vacancy-ordered double perovskite SnCs2Cl6 [Fm-3m] | r2SCAN | density: 3.45 g cm⁻³ | formation energy with respect to competing phases: -85 meV per atom | E_coh per atom: 3.18 eV/atom
AgAsS2 [Cc] | r2SCAN+rVV10 | density: 4.94 g cm⁻³ | formation energy with respect to competing phases: 17 meV per atom | E_coh per atom: 3.26 eV/atom [experimental value: AgAsS2 (smithite, C2/c): density = 4.88 g/cm³]
Pb4AsP3 [P-1] | r2SCAN+rVV10 | density: 7.07 g cm⁻³ | formation energy with respect to competing phases: -5 meV per atom | E_coh per atom: 3.33 eV/atom
LiFe2Rh3O8 [R-3m] | r2SCAN+U | density: 6.20 g cm⁻³ | formation energy with respect to competing phases: 13 meV per atom